DFT results

compound & method & result \\
\hline
Bi impurity in strained Si(001) under Br (ε = +2%, Δμ_Br = −0.45 eV) & LDA & surface energy σ 0.684 J/m²; potential for clearing -1.13 eV; average surface stress τ$_{avg}$ 0.310 N/m; distance from a phase boundary 0.68 eV; E$_{segr}$ -1.52 eV \\
Si impurity in strained Ge(001) under Bi (ε = −4%, Δμ_Bi = −0.52 eV) & r2SCAN & surface energy σ 0.955 J/m²; average surface stress τ$_{avg}$ -0.929 N/m; distance from a phase boundary 0.096 eV; E$_{segr}$ 0.0986 eV \\
P impurity in strained Ge(001) under Se (ε = −3%, Δμ_Se = −0.1 eV) & LDA & surface energy σ 0.489 J/m²; potential for clearing -0.642 eV; average surface stress τ$_{avg}$ 1.17 N/m; distance from a phase boundary 0.54 eV; E$_{segr}$ 0.0866 eV \\